Simulation summary

Formula & Symmetry & Case & Method & Remark & Result \\
\hline
La₃MnSb & P4mm & - & r2SCAN-L & - & density of electronic states g(E) within roughly 0.2 eV on either side of the Fermi level 0.709 states/eV per atom \\
SrCaMg4Zn2Sn2 & Amm2 & - & HSE06 hybrid DFT & - & density of electronic states g(E) within roughly 0.2 eV on either side of the Fermi level 0.284 states/eV per atom \\
Ru3Cu2Al5 & P4/mmm & - & DFT (PBEsol) & - & density of electronic states g(E) within roughly 0.2 eV on either side of the Fermi level 0.514 states/eV per atom; Hill shear modulus 94.70 GPa; Hill-averaged Young's modulus 240.7 GPa; elastic constant C11 272.8 GPa; elastic constant C12 138.1 GPa; elastic constant C13 124.0 GPa \\
B2 FeSi & - & - & HSE03 & doubtful: the average over energy may be far from the value at the Fermi level itself, and can even change the other way & density of electronic states g(E) within roughly 0.2 eV on either side of the Fermi level 0.051 states/eV per atom \\
GaNb₃ & Pmmn & - & DFT (PBEsol) & - & density of electronic states g(E) within roughly 0.2 eV on either side of the Fermi level 0.820 states/eV per atom \\
BaPdBi2 & Cmcm & - & optPBE-vdW & - & density of electronic states g(E) within roughly 0.2 eV on either side of the Fermi level 0.408 states/eV per atom \\
AlCaIn₃ & I4mm & at 2 GPa & DFT-LDA & - & density of electronic states g(E) within roughly 0.2 eV on either side of the Fermi level 0.269 states/eV per atom \\
Rh₂Ru₇ & P-31m & - & MS0 & - & density of electronic states g(E) within roughly 0.2 eV on either side of the Fermi level 0.935 states/eV per atom \\
C₂HfSi & Pmn2₁ & - & mBEEF & - & density of electronic states g(E) within roughly 0.2 eV on either side of the Fermi level 0.141 states/eV per atom \\
CsCl-type LuZn & - & - & BLYP & - & density of electronic states g(E) within roughly 0.2 eV on either side of the Fermi level 0.906 states/eV per atom; mean Fermi speed 3.774 10⁵ m/s \\
B₂BaIr₃ & P6/mmm & - & PBEsol+SOC & - & density of electronic states g(E) within roughly 0.2 eV on either side of the Fermi level 0.206 states/eV per atom \\
Ag2In & Pmmn & - & DFT-LDA & - & density of electronic states g(E) within roughly 0.2 eV on either side of the Fermi level 0.247 states/eV per atom \\
InIrRhTi & I-4m2 & +1% biaxial strain in the (001) plane & optB88-vdW & - & density of electronic states g(E) within roughly 0.2 eV on either side of the Fermi level 0.338 states/eV per atom; mean Fermi speed 5.455 10⁵ m/s; E(ε) − E(0) 2.493 meV per atom; mean in-plane normal stress in the tension-positive convention 2.357 GPa \\
C₃Si₂W & Imm2 & - & BEEF-vdW & - & density of electronic states g(E) within roughly 0.2 eV on either side of the Fermi level 0.437 states/eV per atom \\
Zr6WPt & I4/mmm & -2.4% uniaxial strain along [110] & AM05 & - & density of electronic states g(E) within roughly 0.2 eV on either side of the Fermi level 1.135 states/eV per atom \\
O₆Pb₂RuSr & R-3 & - & revTPSS & - & density of electronic states g(E) within roughly 0.2 eV on either side of the Fermi level 0.280 states/eV per atom; spin polarization around the Fermi energy 54.78 %; max. atomic spin moment ms 1.332 Bohr magnetons \\